First-principles data

Within EV93, Fe at the Zn position in perovskite zinc metagermanate in Pnma (substituted fraction x = 1/8) is found to have a total spin magnetic moment of the cell of 4.075 μ_B and a largest local magnetic moment (spin contribution) of 3.625 μ_B.
A neutral H interstitial in Mg5NiO6 in C2/m (36-atom cell) was studied in TM, where its total spin magnetic moment of the cell equals 5 μ_B and its largest local magnetic moment (spin contribution) equals 1.598 μ_B.
Within HSE06 hybrid DFT, a neutral K-on-Pb antisite in K2PbHfSe4 in P2/m (32-atom cell) (remark: doubtful) is found to have a total spin magnetic moment of the cell of 0.000 μ_B and a largest local magnetic moment (spin contribution) of 0.000 μ_B.
Within r2SCAN meta-GGA, As at the Se position (next to 1 Mn and 2 Pt) in a sheet of Pt2MnSe6 (substituted fraction x = 1/18) (remark: doubtful: the moment doesn't fit the electron count, so bands are partly filled on this k-mesh) is found to have a total spin magnetic moment of the cell of 8.5 μ_B and a largest local magnetic moment (spin contribution) of 3.434 μ_B.
Ru substituting for Fe (site 1 of 3) in Fe4OF7 in Imm2 (1 in 12) was studied in r2SCANh, where its total spin magnetic moment of the cell equals 5 μ_B and its largest local magnetic moment (spin contribution) equals 3.906 μ_B.
Cl substituting for O in Ni2SiO4 in Fd-3m (1 in 16) was studied in optB86b-vdW, where its total spin magnetic moment of the cell equals 15 μ_B and its largest local magnetic moment (spin contribution) equals 1.529 μ_B.
Within r2SCAN+D3(BJ)-ATM, Bi at the Ca position in Ca2SrAs2 in P-3m1 (substituted fraction x = 1/12) (remark: doubtful: the moment doesn't fit the electron count, so bands are partly filled on this k-mesh) is found to have a total spin magnetic moment of the cell of 0.778 μ_B and a largest local magnetic moment (spin contribution) of 0.146 μ_B.
W at the Nb position in AlV2Nb in Fm-3m (substituted fraction x = 1/8) was studied in HSE06 hybrid DFT, where its total spin magnetic moment of the cell equals 1 μ_B and its largest local magnetic moment (spin contribution) equals 2.341 μ_B.
Within DFT (PBEsol), a neutral Ca vacancy in BiCa2Na3O6 in Fddd (24-atom simulation cell) is found to have a total spin magnetic moment of the cell of 2 μ_B and a largest local magnetic moment (spin contribution) of 0.256 μ_B.
Cl substituting for O (5-fold site) in Ba2CuWO6 in I4/mmm (1 in 24) was studied in r2SCAN meta-GGA, where its total spin magnetic moment of the cell equals 3 μ_B and its largest local magnetic moment (spin contribution) equals 0.589 μ_B.
Co at the Ag position (site 1 of 2) in Ag2BeSiSe4 in I-4 (substituted fraction x = 1/10) was studied in r2SCAN meta-GGA, where its total spin magnetic moment of the cell equals 2 μ_B and its largest local magnetic moment (spin contribution) equals 1.917 μ_B.
Within PBEsol+SOC, Bi at the Cd position (next to 3 S and 1 Se) in Cd3MgS3Se in P1 (substituted fraction x = 1/12) (remark: doubtful: the moment doesn't fit the electron count, so bands are partly filled on this k-mesh) is found to have a total spin magnetic moment of the cell of 0.718 μ_B, a largest local magnetic moment (spin contribution) of 0.223 μ_B and a largest single-atom μ_orb (magnitude) of 0.007 μ_B.
Bi substituting for Ti in TiS3 in P21/m (1 in 8) was studied in r2SCAN+D3(BJ)-ATM, where its total spin magnetic moment of the cell equals 1 μ_B and its largest local magnetic moment (spin contribution) equals 0.090 μ_B.
Zn at the Ag position in AgC2N2H4S in P-1 (substituted fraction x = 1/6) was studied in DFT (PBEsol), where its total spin magnetic moment of the cell equals 1 μ_B and its largest local magnetic moment (spin contribution) equals 0.079 μ_B.
Ag at the Fe position (site 2 of 2) in orthorhombic iron disilicide (substituted fraction x = 1/8) was studied in DFT (PBEsol) (remark: doubtful), where its total spin magnetic moment of the cell equals 0.235 μ_B and its largest local magnetic moment (spin contribution) equals 0.066 μ_B.
Within r2SCAN+rVV10, ScAg3As2O7N in Cm (far pair) is found to have a total spin magnetic moment of the cell of 2 μ_B and a largest local magnetic moment (spin contribution) of 0.630 μ_B.
Nb at the In position in chalcopyrite copper indium disulfide in I-42d (substituted fraction x = 1/8) was studied in AM05, where its total spin magnetic moment of the cell equals 1.923 μ_B and its largest local magnetic moment (spin contribution) equals 1.326 μ_B.
Within DFT (PBEsol), neutral Se on the Cl site in Ni3Se4O10Cl2 in C2/m (38-atom simulation cell) (remark: not the ground state) is found to have a total spin magnetic moment of the cell of 11 μ_B and a largest local magnetic moment (spin contribution) of 1.543 μ_B.
Ti at the Cu position in chalcostibite copper antimony disulphide (25% Ti substitution) was studied in DFT (PBEsol) (remark: doubtful), where its total spin magnetic moment of the cell equals 0.405 μ_B and its largest local magnetic moment (spin contribution) equals 0.218 μ_B.
Cd substituting for Al in β-Al2TiO5 in Cmcm (1 in 12) was studied in r2SCAN meta-GGA, where its total spin magnetic moment of the cell equals 1 μ_B and its largest local magnetic moment (spin contribution) equals 0.204 μ_B.
O substituting for Cl (6-fold site) in Tl5Cl3Br2 in C2/m (16.7% O) was studied in PBEsol+SOC, where its total spin magnetic moment of the cell equals 0.992 μ_B, its largest local magnetic moment (spin contribution) equals 0.330 μ_B and its largest single-atom μ_orb (magnitude) equals 0.006 μ_B.
Fe at the Si position (site 1 of 2) in two-layer pseudowollastonite (monocalcium silicate) (substituted fraction x = 1/6) was studied in r2SCAN+rVV10, where its total spin magnetic moment of the cell equals 4 μ_B and its largest local magnetic moment (spin contribution) equals 2.935 μ_B.
Within r2SCAN+rVV10, a neutral Be vacancy (site 1 of 4) in Zn3CdBe4Te8 in P3m1 (48-atom simulation cell) (remark: doubtful: the moment doesn't fit the electron count, so bands are partly filled on this k-mesh) is found to have a total spin magnetic moment of the cell of 1.167 μ_B and a largest local magnetic moment (spin contribution) of 0.138 μ_B.
A neutral Cs vacancy (11-fold site) in Cs2Sb in Pnma (48-atom simulation cell) was studied in DFT-LDA (remark: doubtful: the moment doesn't fit the electron count, so bands are partly filled on this k-mesh), where its total spin magnetic moment of the cell equals 0.556 μ_B and its largest local magnetic moment (spin contribution) equals 0.023 μ_B.